DFT results

## gaseous RuH(CO)2⁻, singlet, anion of: dicarbonylhydridoruthenium
ωB97M-V//ωB97X-D3(BJ) results
relative electronic energy of the triplet (singlet = 0): 0.46 eV

## an O vacancy near the interface of amorphous Al2O3 on amorphous InGaZn4O7, 6.7 Å into the amorphous InGaZn4O7 from interface 2, total charge 0, reaction: the O vacancy + H2 → 2 H on its cations
r2SCAN+rVV10 + transition-state theory with a kT/h prefactor results
remark: one path at one site in one model; not checked against measurements
log10(kf/s⁻¹) with zero-point energy correction at 125 °C: 5.1
log10(kf/s⁻¹) with zero-point energy correction at 400 °C: 8.5

## clean ruthenium (0001) surface, HfCl4 adsorbed on a full inhibitor layer of diethyl sulfide (bound by Et2S → C2H5S* + C2H5*; 2.5 per nm²), less one molecule per cell,, A = 1.57 nm² per cell
r2SCAN+rVV10 results
shortest Cl–Ru distance between the molecule and the surface (Cl in the molecule, Ru in the surface): 2.45 Å
minimum Hf(molecule)–S(inhibitor) distance: 2.71 Å
shortest Hf–Ru distance between the molecule and the surface (Hf in the molecule, Ru in the surface): 2.61 Å
Hf height of the precursor above the pristine layer's top heavy atom: -1.7 Å
net Bader charge of the adsorbed molecule: -0.38 e

## an isolated pair of neutral La atoms, lowest electronic state found
scalar-relativistic r2SCAN results
energy difference ΔE between the second-lowest and lowest electronic configurations found at a separation of 0.35 Å: 0.12 eV
energy difference ΔE between the second-lowest and lowest electronic configurations found at a separation of 0.4 Å: 0.19 eV
energy difference ΔE between the second-lowest and lowest electronic configurations found at a separation of 0.45 Å: 0.23 eV
energy difference ΔE between the second-lowest and lowest electronic configurations found at a separation of 0.5 Å: 0.12 eV
energy difference ΔE between the second-lowest and lowest electronic configurations found at a separation of 0.6 Å: 0.56 eV
energy difference ΔE between the second-lowest and lowest electronic configurations found at a separation of 0.8 Å: 0.05 eV